Calculated properties

| formula | symmetry | case | functional | theoretical energy gap [eV] |
|---|---|---|---|---|
| HfGeSi2O8 | Pmmm | at 5 GPa | HSE06@PBE | 3.73 |
| C6PbSi5 | P3m1, no. 156 | - | PBE0@PBE | 1.60 |